Compound	Symmetry	System	Method	Remark	Result
A15 W	-	substitutional vanadium dopant (12-fold site), 1/32 substitution	MACE-MPA-0 (machine-learned potential)	-	substitution energy E_sub -0.38 eV
ZnN2F2	C2/m	Ga substituting for Zn, 1 in 7	r2SCAN+D3(BJ)	-	calculated widest gap in the density of states around EF 5.196 eV; calculated gap between the highest occupied and lowest unoccupied levels 0.000 eV
ordered In0.75Ga0.25P0.5Sb0.5(11-20)	#160	thickness t = 6.5 Å	LDA	-	CBM depth below vacuum 4.71 eV
CaSn2O3	Pnma	sheet, 2 layers	HSE06+D3	-	calculated Eg 2.50 eV
Ir5Ru7	#156	Co_{Ru} (site 4 of 7), 4.76% Co doping	PBEsol	-	near-Fermi-level density of states (DOS, window half-width ≈ 0.4 eV) 0.889 states/eV per atom
RuZn2Si	P63/mmc	(10-10) surface, 10.3 Å film	r2SCAN	-	electron work function 4.34 eV
Sn2Au3Sb(110)	#15	thickness t = 13.1 Å	HSE06	doubtful	near-Fermi-level density of states (DOS, window half-width ≈ 0.2 eV) 0.376 states/eV per atom
AuLaS2(010)	#12	thickness t = 9.2 Å	MACE-MPA-0 (machine-learned potential)	-	specific surface energy 0.46 J/m2
ordered Zr0.25Ti0.75Pd3	#123	neutral V_{Pd} (site 2 of 5), 32 atoms per supercell	r2SCAN	-	mean outward relaxation of the nearest neighbours around the defect -0.044 Å; max. displacement of host atoms 0.075 Å
eta-TiNi3	P63/mmc	(0001) surface, 18.5 Å film	PBEsol	-	electron work function 5.11 eV
WAs2	#12	neutral As_{W}, As-rich environment, 36 atoms per supercell	HSE06	doubtful: it includes the strain energy of another functional's geometry	defect formation enthalpy ΔHf 2.00 eV
Cu3MnSr2Ge4	#21	Y_{Sr}, 1/6 substitution	r2SCAN	-	near-Fermi-level density of states (DOS, window half-width ≈ 0.4 eV) 0.364 states/eV per atom; DOS spin polarization near EF 15.07 %; maximum site-projected spin moment 3.882 μ_B
InAuHf	#63	-	PBEsol	-	lowest zone-center optical phonon frequency (negative if imaginary) 44.16 cm-1
B2 AlIr	#221	Mg_{Al}, 1/16 substitution	r2SCAN	-	near-Fermi-level density of states (DOS, window half-width ≈ 0.4 eV) 0.202 states/eV per atom
PdPt4Ru(110)	#123	thickness t = 3.9 Å	r2SCAN	-	⟨dNN⟩ 2.618 Å; vertical distance between the film's topmost and bottommost nuclei 2.044 Å; shortest nearest-neighbor distance 2.430 Å
Bi2Sb4SeTe8	C2/m	sheet, 1 layer	PBEsol+D3(BJ)	-	CBM depth below vacuum 4.47 eV